First-principles data

formula; space group; system; method; formation energy from the elements [eV per atom]; observed
K3TlO2; P-4m2; -; r2SCAN meta-GGA; -0.96; -
NbMoO4; P21; -; r2SCAN meta-GGA; -2.44; -
RuCa2O3Cl; No. 7; -; r2SCAN+rVV10; -2.24; -
Cr6YGe6; No. 191; -; DFT (PBE); -0.19; -
CrSi; No. 221; spin-paired calculation; DFT (PBE); -0.02; CrSi (P213): formation enthalpy -13.1 kcal/mol (298 K)
HgF; No. 139; -; r2SCAN+D4; -1.37; formation enthalpy -246.2 kJ/mol (298 K)
Fe2Ba2O5; No. 51; -; r2SCAN meta-GGA; -2.32; -
Nb5Si2B; No. 69; -; DFT (PBE); -0.65; -